First-principles data

[r²SCAN+rVV10] non-polar Pbcn phase of ZrO2 with 12.5% of the cations replaced by Sc and 12.5% by Ta, stress-free, one quasi-random Zr24Sc4Ta4O64 cell: mean Bader net atomic charge on scandium = 2.14 e, mean Bader net atomic charge on zirconium = 2.70 e, mean Bader net atomic charge on tantalum = 3.04 e, mean Bader net atomic charge on oxygen = -1.34 e
[r²SCAN+rVV10] Sc-W co-doped m-Hf0.5Zr0.5O2 (P21/c), 6.25 cat% Sc and 3.12 cat% W, stress-free, one quasi-random Zr15Hf14Sc2WO64 cell: mean Bader net atomic charge on scandium = 2.12 e, mean Bader net atomic charge on hafnium = 2.72 e, mean Bader net atomic charge on zirconium = 2.68 e, mean Bader net atomic charge on tungsten = 3.14 e, mean Bader net atomic charge on oxygen = -1.34 e
[r²SCAN+rVV10] scandium-doped Hf0.5Zr0.5O2 in the polar Pca2_1 phase, Sc on 12.5% of cation sites with compensating V_O on 3.12% of O sites, stress-free, one quasi-random Hf14Zr14Sc4O62 cell: mean Bader net atomic charge on scandium = 2.12 e, mean Bader net atomic charge on hafnium = 2.72 e, mean Bader net atomic charge on zirconium = 2.68 e, mean Bader net atomic charge on oxygen = -1.36 e
[r²SCAN+rVV10] antipolar Pbca phase of ZrO2 with 6.25% cation-site Sc and 3.12% anion-site F substitution, stress-free, one quasi-random Zr30Sc2O62F2 cell: mean Bader net atomic charge on scandium = 2.14 e, mean Bader net atomic charge on zirconium = 2.69 e, mean Bader net atomic charge on oxygen = -1.34 e, mean Bader net atomic charge on fluorine = -0.82 e
[r²SCAN+rVV10] Sc-doped monoclinic HfO2 (P21/c) with Sc on 12.5% of cation sites and charge-compensating vacancies on 3.12% of O sites, clamped to the polar phase's (111) plane at +2% biaxial strain, in its own lowest orientation, one quasi-random Hf28Sc4O62 cell: mean Bader net atomic charge on scandium = 2.11 e, mean Bader net atomic charge on hafnium = 2.71 e, mean Bader net atomic charge on oxygen = -1.36 e
[r²SCAN+rVV10] polar orthorhombic (Pca21) Hf0.5Zr0.5O2 with Sc on 6.25% of the cation sites and compensating vacancies on 1.56% of the O sites, (111) film at -3% biaxial strain, one quasi-random Hf15Zr15Sc2O63 cell: mean Bader net atomic charge on scandium = 2.11 e, mean Bader net atomic charge on hafnium = 2.72 e, mean Bader net atomic charge on zirconium = 2.68 e, mean Bader net atomic charge on oxygen = -1.35 e
[r²SCAN+rVV10] Pca2₁ HfO2 with Sc on 6.25% and W on 3.12% of the cation sites, stress-free, one quasi-random Hf29Sc2WO64 cell: mean Bader net atomic charge on scandium = 2.14 e, mean Bader net atomic charge on hafnium = 2.73 e, mean Bader net atomic charge on tungsten = 3.14 e, mean Bader net atomic charge on oxygen = -1.35 e
[r²SCAN+rVV10] polar Pca2₁ phase of HfO2 with 6.25 cat.% Sc and F on 3.12% of anion sites, stress-free, one quasi-random Hf30Sc2O62F2 cell: mean Bader net atomic charge on scandium = 2.14 e, mean Bader net atomic charge on hafnium = 2.73 e, mean Bader net atomic charge on oxygen = -1.36 e, mean Bader net atomic charge on fluorine = -0.82 e
[r²SCAN+rVV10] t-phase Hf0.5Zr0.5O2 (space group P42/nmc) with 3.12 cation% Sc and 3.12 cation% Ta, stress-free, one quasi-random Hf15Zr15ScTaO64 cell: mean Bader net atomic charge on scandium = 2.14 e, mean Bader net atomic charge on hafnium = 2.74 e, mean Bader net atomic charge on zirconium = 2.70 e, mean Bader net atomic charge on tantalum = 3.01 e, mean Bader net atomic charge on oxygen = -1.35 e
[r²SCAN+rVV10] P21/c monoclinic ZrO2 with cation-site Sc (3.12%) and anion-site F (1.56%), stress-free, one quasi-random Zr31ScO63F cell: mean Bader net atomic charge on scandium = 2.14 e, mean Bader net atomic charge on zirconium = 2.68 e, mean Bader net atomic charge on oxygen = -1.34 e, mean Bader net atomic charge on fluorine = -0.81 e
[r²SCAN+rVV10] Pca2₁ ZrO2 with Sc on 6.25% and V on 6.25% of the cation sites, stress-free, one quasi-random Zr28Sc2V2O64 cell: mean Bader net atomic charge on scandium = 2.14 e, mean Bader net atomic charge on zirconium = 2.69 e, mean Bader net atomic charge on vanadium = 2.36 e, mean Bader net atomic charge on oxygen = -1.32 e